DFT results

Formula; Symmetry; Method; Computed min. direct gap [eV]
MgBeHg4S6; Cm; r2SCANh; 1.633